Calculated properties

Compound & Space group & Case & Functional & Remark & Surface energy [J/m2] \\
\hline
Ti5In2Bi(100) surface & I4/mmm & 4.2 Å thick film & HISS & doubtful: it includes the strain energy of another functional's geometry & 1.47 \\
Zr3RuZn2 & P-3m1 & (10-10) surface, 4.0 Å film & r2SCAN & - & 1.86 \\
Cd2ZnS3(10-10) surface & P6_3mc & 6.9 Å thick film & PBEsol & - & 0.37 \\
CaCu4Zn4(101) surface & I4/m & 11.4 Å thick film & r2SCAN+D3(BJ) & - & 1.56 \\
Ta2SnSe4 & Imm2 & (100) surface, 8.5 Å film & TM & doubtful: it includes the strain energy of another functional's geometry & 1.02 \\
LaRhGe(110) surface & C2/m & 8.2 Å thick film & HSE06 & doubtful: it includes the strain energy of another functional's geometry & 1.43 \\
MgY2Rh3(10-10) surface & P-3m1 & 4.0 Å thick film & PET-OMat-S (machine-learned potential) & doubtful: this method may have relaxed the cell to another structure than the given one & 1.40 \\
MgAu7Al2(110) surface & I4/mmm & 8.5 Å thick film & PBEsol & - & 1.07 \\
Ni6In2C(111) surface & Fm-3m & 13.0 Å thick film & r2SCAN & - & 1.43 \\
Mg4IrPtSi2(11-20) surface & P-6m2 & 8.4 Å thick film & r2SCAN & - & 1.33 \\
YVO3 & Pnma & (001) surface, 7.8 Å film & PBEsol & - & 1.51 \\
IrCuO4(110) surface & I4_1md & 6.6 Å thick film & HSE06 & doubtful: it includes the strain energy of another functional's geometry & 1.07 \\